[r2SCAN] scheelite-type LuVO4 in I41/a: computed smallest direct gap = 2.94 eV [experiment: LuVO4 (I41/amd): band gap = 3.8 eV (single crystal)]
[r2SCAN] orthorhombic Ta2O5 in Pmmn: average sound velocity vm = 3.12 km/s, fastest elastic wave speed in any crystal direction = 7.02 km/s, min. single-crystal sound speed (all directions) = 1.53 km/s, polycrystalline specific acoustic impedance ρv_L = 47.4 MRayl, Cahill's glass limit of the phonon thermal conductivity at 300 K = 0.99 W/m-K
[r2SCAN+rVV10] orthorhombic LaGeBi in Cmcm: enthalpy of formation = -0.84 eV per atom
[r2SCAN] Cu2ZnSiSe4 in Pmn21: density = 5.27 g/cc, formation energy with respect to competing phases = 4 meV atom⁻¹, cohesive energy of the solid = 3.49 eV per atom [experiment: density = 5.22 g/cm³ (orthorhombic wurtz-stannite, observed)]
[r2SCAN, with independent particles] ScFeCo2 in R-3m: k (film, λ = 248 nm) = 2.35, film refractive index at 248 nm = 1.53
[r2SCAN] FeGa2Se4 in P-42m: mean atomic volume = 24.2 A^3/atom
[r2SCAN+rVV10] trigonal Pt3Bi4Te2 in P31m: magnetization M = 0.00 μB per atom
[r2SCAN] 1:2 ordered perovskite Ba3MgTa2O9: magnetization M = 0.00 μB per atom
[r2SCAN] monoclinic TlBS3 in P21/c: density = 4.68 g/cc, formation energy with respect to competing phases = 8 meV atom⁻¹, cohesive energy of the solid = 3.88 eV per atom
[rev-vdW-DF2] triclinic LiCdBO3 in P-1: magnetization M = 0.00 μB per atom
[r2SCAN] tetragonal Pd2Al13 in I4/m: enthalpy of formation = -0.14 eV per atom
[r2SCAN] orthorhombic Ag3Cd2 in Fdd2: density = 9.85 g/cc, formation energy with respect to competing phases = 10 meV atom⁻¹, cohesive energy of the solid = 2.20 eV per atom, DOS at the Fermi level = 0.23 per eV per atom
[Boltzmann transport at a constant relaxation time (r2SCAN's bands fitted to HSE06's, with spin-orbit coupling)] La2ZnO4 in Pnma, temperature: 900, bands: hse06, doping: 19: S (p = 10¹⁹ cm⁻³, T = 900 K, constant τ) = 624 uV/K, m*_cond (10¹⁹ holes/cm³, 900 K) = 7.92 mₑ, Fermi surface complexity factor at a hole concentration of 10¹⁹ cm⁻³ and 900 K = 0.4, p-type PF_max (900 K, τ = 10 fs) = 17.1 μW/(cm K²), doping-optimized p-type power factor along the most favorable axis at 900 K for a 10 fs scattering time = 24.6 μW/(cm K²), p-type PF_best/PF_worst at 900 K and the optimal doping for the best axis = 2.0
[HSE06] monoclinic YTa3O9 in P21/m: magnetization M = 0.00 μB per atom
[HSE06] tetragonal Na2NbF6 in P42/mnm: computed smallest direct gap = 2.43 eV
[r2SCAN+rVV10] K3BiAs6Se12 in P-3: shear modulus G = 12 GPa, E = 29 GPa
[r2SCAN] ZrTiAs in I4/mmm: r2SCAN resistivity of a square wire of width 8 nm at 300 K, including any spin-orbit correction = 31.9 μΩ-cm, Drude relaxation time at 300 K (r2SCAN, with any spin-orbit correction) = 19.0 fs, ρph(77 K) from Ziman's formula (r2SCAN, with any SOC correction) = 2.17 μΩ-cm, plasma frequency (r2SCAN, with any SOC correction) = 3.56 eV, temperature coefficient of the phonon-limited resistivity at 300 K = 0.388 % per K, ratio of worst-direction to best-direction resistivity in r2SCAN, after any SOC correction = 3.83
[r2SCAN] TlSe-type TlInS2: enthalpy of formation = -0.68 eV per atom
[Meep, on r2SCAN+rVV10] orthorhombic SrPdSnSb in Cmcm: wire-grid PER at 365 nm = 18.5 dB, wire grid polarizer transmission (365 nm) = 63 %
[r2SCAN+rVV10] Zn3(AsO4)2 in P21/c: B0 = 105 GPa
[r2SCAN] monoclinic Ba3IrO6 in C2/m (remark: without LO-TO splitting): highest optical phonon frequency at Γ = 722 cm^-1
[HSE06] K2CaP2O6 in C2/m: computed bandgap energy = 6.58 eV
[r2SCAN] DyCu3S3 in R-3 (remark: 4f levels left out): computed bandgap energy = 1.50 eV [experiment: DyCu3S3 (trigonal, P-3): band gap = 1.6 eV (conductivity)]
[r2SCAN] tetragonal CoNiGa2 in P4/mmm, (110)-oriented surface: surface energy γ = 1.40 J/m2
[r2SCAN] orthorhombic CaSeO4 in Pbcn: mean atomic volume = 12.5 A^3/atom
[r2SCAN] MgScO(BO3) in Pnma: density = 3.35 g/cc, formation energy with respect to competing phases = -11 meV atom⁻¹, cohesive energy of the solid = 6.55 eV per atom [experiment: density = 3.325 g/cm³ (warwickite, X-ray diffraction)]
[at 0 K, r2SCAN] ordered inverse spinel Mg2TiO4: maximum rij^S = 0.34 pm/V, maximum clamped n³r/ε (ε along the applied field) = 0.19 pm/V, constant-strain EO figure of merit n³r in the most favorable direction = 2.5 pm/V
[r2SCAN] CuMg2AlTe4 in I-42m: B0 = 45 GPa
[HSE06] monoclinic Li11TiP5 in Cm: computed bandgap energy = 1.25 eV
[HSE06] monoclinic LaMoN3 in C2/c: enthalpy of formation = -0.93 eV per atom
[phonons at Γ and the response to a field (r2SCAN+rVV10)] Th2Se5 in Pbcn: ε_static as supplied to AMSET = 54.4, effective polar optical phonon energy = 21 meV
[HSE06] Ca2La2O5 in Cmce: magnetization M = 0.00 μB per atom